monoclinic Cu2 O8 Pd3 (C2/m); r²SCAN+U; ρ_calc: 6.62 g/cm3; energy above the convex hull of competing phases: 34 meV atom⁻¹
L21 Mn2TiSi; DFT-r2SCAN; magnetic moment per atom: 0.50 Bohr magnetons per atom